PBE gives the In2Al3P2As3(11-20) surface in R3m (6.2-Å-thick slab) an average distance from each atom to its closest neighbor of 2.451 Å, a film thickness measured between the outermost atomic centers of 4.940 Å and a minimum interatomic distance of 2.340 Å.